DFT results

r²SCAN+rVV10 predicts that Pd1 Se1 Te1 (P3m1) has a net magnetic moment μ of 0.0 μB per atom.
PBEsol gives As2 Cs1 Rh2 (I4/mmm) a net magnetic moment μ of 0.0 μB per atom.
r2SCAN predicts that B2 Co2 Cu1 Rh2 (Cmmm) (remark: the magnetic order is undecided) has a net magnetic moment μ of 0.0 μB per atom.
HSE06 predicts that NaCaGaAs2 (Cmc21) has a net magnetic moment μ of 0.0 μB per atom.
HSE06 predicts that rocksalt RbH has a net magnetic moment μ of 0.0 μB per atom.
r²SCAN+rVV10 predicts that Ca3 N4 U1 (Cmmm) has a net magnetic moment μ of 0.0 μB per atom.
r²SCAN+rVV10 gives Ba1 Mg1 Sb2 (P2₁/m) a net magnetic moment μ of 0.0 μB per atom.
r²SCAN+rVV10 gives Au2 Cd9 Ti2 (I4/mmm) a net magnetic moment μ of 0.0 μB per atom.
r²SCAN+rVV10 predicts that BaSrNH (P63mc) has a net magnetic moment μ of 0.0 μB per atom.
r²SCAN+rVV10 predicts that Pd3 Te2 (R32) has a net magnetic moment μ of 0.0 μB per atom.
HSE06 gives As1 Ga2 In1 P2 (Imm2) a net magnetic moment μ of 0.0 μB per atom.
r2SCAN gives Ba1 N1 Na3 Yb1 (P3m1) (remark: the magnetic order is undecided) a net magnetic moment μ of 0.0 μB per atom.
r2SCAN gives Fe1 H6 K3 Li1 (R3̄m) a net magnetic moment μ of 0.0 μB per atom.
r2SCAN gives Cd1 Li1 Mg1 (Pnma) a net magnetic moment μ of 0.0 μB per atom.
r2SCAN predicts that Au1 Ra1 (P6₃/mmc) has a net magnetic moment μ of 0.0 μB per atom.
r²SCAN+rVV10 gives Bi1 F6 Si1 (C2/m) a net magnetic moment μ of 0.0 μB per atom.